First-principles data

[DFT (LDA)] NaSbF6 (space group R-3), on the lattice of NaBiF6: theoretical min. direct gap = 4.605 eV
[hybrid DFT (HSE06)] LiCa2AgCl6 (space group R3): theoretical min. direct gap = 5.308 eV
[DSH] NiAs-type MgO (space group P63/mmc): theoretical min. direct gap = 8.013 eV [measured: MgO (rock-salt, Fm-3m): band gap = 7.8 eV (approximate)]
[hybrid DFT (HSE06)] BeZnSeTe (space group P3m1), at 1 GPa: theoretical min. direct gap = 2.352 eV
[CAM-B3LYP] MgZn5S5Se (space group P3m1): theoretical min. direct gap = 5.582 eV
[optB88-vdW] Na3Ta2BiO9 (space group P-3m1): theoretical min. direct gap = 2.402 eV
[LC-ωPBE] SnHfSi2O7 (space group C2): theoretical min. direct gap = 9.030 eV
[HISS] In4AlPAs4 (space group Imm2): theoretical min. direct gap = 1.335 eV, directional harmonic mean hole mass ⟨1/m_h*⟩⁻¹ = 0.175 m₀